Computed values

We ran r²SCAN (VASP) on S on Al's site at the coherent twin boundary on (111) in Al in Fm-3m (remark: this method missed its lab check; a lower structure may be missing) and found that its change in the fault energy per 1% of sites (estimated for a dilute random solution) is -10.3 mJ/m².
We ran r²SCAN on Pt-site Si at the (111) ISF in platinum in Fm$\bar{3}$m, #225 (remark: this method missed its lab check; a lower structure may be missing) and found that its change in the fault energy per 1% of sites (estimated for a dilute random solution) is -8.5 mJ/m².